1. MgGa2GeN4 [I-42m]: DD-RSH-CAM calculated widest gap near the Fermi level 4.031 eV, calculated gap between filled and empty levels 4.031 eV